Simulation summary

Calculations on Ba$_2$SmInSe$_5$ (Cmc2$_1$, #36) with DFT-HSE06 (remark: 4f levels left out) yield a calculated band gap of 1.97 eV.
Calculations on GaZrSe (P4/nmm, #129) (temperature: 300, grain: 1) with Boltzmann equation in the hybrid HSE06 (remark: without scattering by electrons; metallic, and in good metals electrons carry most of the heat; the lattice part leaves out scattering by electrons, so may be too high) yield a direction-averaged lattice thermal conductivity κ$_{lat}$ at 300 K from the HSE06 phonon BTE of 10.94 W/(m K), a smallest principal value of the HSE06 BTE lattice thermal conductivity tensor at 300 K of 5.17 W/(m K), a max-to-min anisotropy ratio of the phonon thermal conductivity at 300 K from HSE06 BTE calculations of 2.67 and an average lattice thermal conductivity at 300 K for a grain size of 1 nm (BTE, HSE06) of 0.990 W/(m K).